First-principles data

| Formula | Symmetry | Case | Theory | Remark | Heat of formation [eV per atom] |
|---|---|---|---|---|---|
| Sr3Sc2O6 | I4/mmm | - | DFT (LDA) | doubtful: it includes the strain energy of another functional's geometry | -3.5 |
| ordered Mg0.25Cd0.75O | Cmmm | Imma order | SevenNet-0 (machine-learned potential) | - | -1.4 |